First-principles data

cleavage of the MoO–NH2 bond in gas-phase MoO(NH2) / r2SCAN-D4//ωB97X-D3(BJ) (remark: not checked against measurements) / bond dissociation energy at 0 K: 3.89 eV
gas-phase dissociation GeH3(SiMe3) → GeH2(SiMe3) + H / PBE0-D3(BJ)//ωB97X-D3(BJ) (remark: not checked against measurements) / bond dissociation energy at 0 K: 3.31 eV
the gas-phase dissociation GeCl(OEt) → Ge(OEt) + Cl / PBE0-D3(BJ)//ωB97X-D3(BJ) (remark: not checked against measurements) / bond dissociation energy at 0 K: 4.29 eV
unimolecular decomposition of GeBr3I(g) to GeBr3(g) and I(g) / CCSD(T)//ωB97X-D3(BJ) (remark: not checked against measurements) / bond dissociation energy at 0 K: 2.41 eV
unimolecular decomposition of TeO2Cl(g) to TeOCl(g) and O(g) / ωB97M-V//ωB97X-D3(BJ) (remark: not checked against measurements) / bond dissociation energy at 0 K: 2.29 eV
the gas-phase dissociation RhH(PF3)4 → Rh(PF3)4 + H / ωB97M-V//ωB97X-D3(BJ) (remark: not checked against measurements) / bond dissociation energy at 0 K: 3.25 eV
the gas-phase dissociation IrCp(CO)(PMe3) → IrCp(CO) + PMe3 / r2SCAN-D4//ωB97X-D3(BJ) (remark: not checked against measurements; a ground state's spin is unsure) / bond dissociation energy at 0 K: 3.11 eV
unimolecular decomposition of C2F5Br(g) to CF3CFBr(g) and F(g), parent molecule: bromopentafluoroethane / r2SCAN-D4//ωB97X-D3(BJ) (remark: not checked against measurements) / bond dissociation energy at 0 K: 4.80 eV